First-principles data

* O on N's site with added H near the interface of Al2O3 on GaN(0001), 4.1 Å into the GaN from interface 1, the Ga face, (0001), of GaN against Al2O3: HISS (remark: one site in one model; one charge is only metastable; the passivant doesn't stay bonded at the defect; its depth differs with its charge; the same calculation in HSE06 missed its lab check) defect transition level (+2/+1) above E$_V$ of GaN 4.45 eV
* Ga vacancy near the interface of SiO$_2$ on the polar faces of GaN, 0.6 Å into the GaN from interface 1 (Ga-face (0001) GaN against SiO$_2$), site bonded to 3 N + 1 O: TASK (remark: one site in one model; a metastable level in HSE06; a nearby site is lower; a lower state of another sort isn't counted; includes a wider rearrangement of the stack; the carrier is trapped on other atoms nearby; the same calculation in HSE06 missed its lab check) defect transition level (0/-1) above E$_V$ of GaN 2.57 eV
* Si on Ga's site with added H near the interface of Si3N4 on the polar faces of GaN, distance from interface 1 5.9 Å, within GaN, (0001) Ga-face in contact with Si$_3$N$_4$: HISS (remark: one site in one model; the passivant doesn't stay bonded at the defect; the same calculation in HSE06 missed its lab check) defect transition level (+2/0) above E$_V$ of GaN 2.88 eV
* V_N near the HfO$_2$/GaN(0001) interface, 6.2 Å into the GaN from interface 2 (N-face (000$\bar{1}$) GaN against HfO$_2$), site bonded to 4 Ga: TASK (remark: one site in one model; a metastable level in HSE06; the same calculation in HSE06 missed its lab check) defect transition level (+3/+2) above E$_V$ of GaN 0.15 eV
* interstitial H near the interface of Al2SiO5 on GaN(0001), 2.8 Å into the amorphous Al2SiO5 from interface 2, the N face, (000-1), of GaN against Al2SiO5, bonded to 1 O at charge +1, bonded to 1 Al at charge -1: HISS (remark: one site in one model; a metastable level in HSE06; the same calculation in HSE06 missed its lab check) defect transition level (0/-1) above E$_V$ of GaN 1.93 eV
* vacant Ga site near the interface of pseudomorphic Al$_{0.5}$Ga$_{0.5}$N on GaN(0001), 1.0 Å deep in Al$_{0.5}$Ga$_{0.5}$N, from interface 2 (N-polar (000$\bar{1}$) GaN against Al$_{0.5}$Ga$_{0.5}$N), 4-fold N coordinated: HSE06 (remark: one site in one model; a metastable level; the defect moves or rebonds away from this site; a broken-symmetry spin state; this method missed its lab check) defect transition level (+2/+1) above E$_V$ of GaN 0.30 eV, CTL (+2/+1) depth below the GaN CBM 2.91 eV, defect transition level (+2/+1) above E$_V$ of Al$_{0.5}$Ga$_{0.5}$N 0.67 eV, CTL (+2/+1) depth below the Al$_{0.5}$Ga$_{0.5}$N CBM 3.48 eV
* a Ga vacancy near the interface of pseudomorphic Al0.25Ga0.75N on GaN(0001), 1.0 Å into the GaN from interface 1, the Ga face, (0001), of GaN against Al0.25Ga0.75N, at a site bonded to 4 N: HISS (remark: one site in one model; the defect moves or rebonds away from this site; the same calculation in HSE06 missed its lab check) defect transition level (+3/0) above E$_V$ of GaN 1.00 eV